At the DFT (r2SCAN) level, FeCo6Ga3 in No. 11 shows an enthalpy of formation of -0.15 eV per atom.